Computed values

Y6GaAs2Se3 (C2/m), neutral Ga-on-Se antisite (site 1 of 2), 36-atom cell by HSE06 => DOS near E_F (about ±0.4 eV) 0.224 states/eV per atom
WTiMo2Te8 (P-6m2, No. 187) by r2SCAN+rVV10 => DOS near E_F (about ±0.4 eV) 0.234 states/eV per atom
Sn3S3Se2Te (P1, No. 1), Sb atom occupying a Te lattice site (SbTe), 1 in 4 by rVV10 => substitution energy 0.0 eV
1T-VSe2 (P-3m1), Sb substituting for V, 1 in 9 by PBEsol+DMFT => largest persistent d-electron local moment in the paramagnet 0.713 Bohr magnetons, largest instantaneous d-shell magnetic moment 2.029 Bohr magnetons
VMn2Se3 (Pm, No. 6), Os atom occupying a Mn lattice site (Os_Mn) (8-fold site), 1 in 8 by vdW-DF2 (remark: doubtful: the moment doesn't fit the electron count, so bands are partly filled on this k-mesh) => cell spin magnetic moment 2.561 Bohr magnetons, highest spin magnetic moment among all atomic sites 3.334 Bohr magnetons
NiTeO4 (Imma, No. 74) by r2SCAN (remark: not the ground state) => highest spin magnetic moment among all atomic sites 1.661 Bohr magnetons
Ta2Ru5Co (P4/mmm, No. 123), neutral missing Ru atom (VRu) (next to 8 Ru and 4 Ta), 32-atom cell, from the pure elements by PBEsol => E_f 2.6 eV
IrCo5Ni (I4mm, No. 107) by r2SCAN => cell length a 2.566 Å, lattice parameter c 24.25 Å
B1 CdSe, Er atom occupying a Cd lattice site (ErCd), 1 in 16 by PBEsol+U (remark: doubtful) => DOS near E_F (about ±0.4 eV) 0.230 states/eV per atom, spin polarization near the Fermi level -55.97 %
CsMg3CdAs3 (Pmm2, No. 25), neutral missing Cd atom (VCd), 32-atom cell by PBEsol => calculated largest energy gap near the Fermi level 1.115 eV, calculated energy separation between the highest filled and lowest empty states 0.000 eV
CrN2 (P63/mmc, No. 194), neutral missing N atom (VN), 54-atom cell by r2SCAN => average displacement of first-nearest-neighbor atoms away from the defect site -0.036 Å, displacement d_max of the most displaced host atom 0.050 Å
CaIrAl3Ga3 (P4mm, No. 99) by LDA (remark: doubtful: it includes the strain energy of another functional's geometry) => excess enthalpy over a mechanical mixture of P4/mmm CaIrGa6 and P4/mmm CaIrAl6 -33.44 meV/atom
bcc Fe (Im-3m), Sb substituting for Fe, 1 in 32 by PBEsol => cell length a 2.812 Å, ⟨d_NN⟩ (dopant site, 8-fold coordination) 2.525 Å, change in average atomic volume 2.740 %
Sc3PtZn3Si2 (P-62m, No. 189) by r2SCAN => atomic volume 17 A^3/atom
Y2CuS2Te2O14 (P-1, No. 2), Al atom occupying a S lattice site (AlS), 1 in 6 by EV93 => cell spin magnetic moment 0.006 Bohr magnetons, highest spin magnetic moment among all atomic sites 0.000 Bohr magnetons
CdSiP2 (I-42d), N substituting for P, 1 in 16 by r2SCAN => substitution energy 0.1 eV
CuAu-type NiPt, Ti atom occupying a Pt lattice site (TiPt), 1 in 16 by PET-OMat-S (machine-learned potential) => substitution energy -2.1 eV
WNi3 (P63/mmc, No. 194) by PBEsol (remark: without LO-TO splitting) => maximum zone-center phonon frequency (no LO-TO splitting) 272 1/cm
Zr4CuAs (P4/mcc, No. 124), Pd atom occupying a Cu lattice site (PdCu), 1 in 4 by PBEsol => DOS near E_F (about ±0.4 eV) 0.877 states/eV per atom
1T-PtTe2 by PBEsol => cell length a 4.046 Å, lattice parameter c 5.148 Å [observed: a = 4.01, c = 5.201 Å (CdI2 type)]
Ag4Cu (101) surface (I4/m, No. 87), 10.0 Å film by r2SCAN => WF 4.0 eV
YVOSe2 (C2/m, No. 12), Ba atom occupying an Y lattice site (Ba_Y), 1 in 6 by PBEsol => substitution energy 1.2 eV
Y2Au2Pb (100) surface (P42/mnm, No. 136), 15.9 Å film by PET-OMat-S (machine-learned potential) => γ_surf 1.0 J/m2
Mn2CoB2 (Cmmm, No. 65), Al atom occupying a Co lattice site (AlCo), 1 in 6 by PBEsol+DMFT => largest persistent d-electron local moment in the paramagnet 1.838 Bohr magnetons, largest instantaneous d-shell magnetic moment 2.581 Bohr magnetons
FePd2O6, Pt atom occupying a Pd lattice site (PtPd) in a sheet, 1 in 8 by r2SCAN (remark: doubtful: the cells may be in different spin or electronic states, so their differences needn't come from the stated change) => WF 7.1 eV
Sc3SiN, film with its surfaces parallel to the (100) planes, about 9 Å thick (on the ordered crystal's own axes), with Ga for the outermost Sc by HSE06 => WF 4.0 eV
Li4OBr2 (I4/mmm), (100) surface, 5.8 Å film by HSE12s => calculated band gap E_g 4.9 eV
RhCoAl2 (Fm-3m), (110) surface, 12.3 Å film by PBEsol => γ_surf 2.2 J/m2
In6Se3S2 (C2/m, No. 12) by r2SCAN => DOS near E_F (about ±0.4 eV) 0.197 states/eV per atom
InSbSe3, neutral missing Se atom (VSe) (next to 1 In and 2 Sb) in a sheet, 20-atom cell by PBEsol => electron affinity (EA) 4.8 eV
Ba3UAgS6 (R-3c, No. 167), Pa atom occupying a U lattice site (PaU), 1 in 4 by r2SCAN => cell spin magnetic moment 3 Bohr magnetons, highest spin magnetic moment among all atomic sites 1.165 Bohr magnetons
AlB2-type ScZn2 by r2SCAN => atomic volume 17 A^3/atom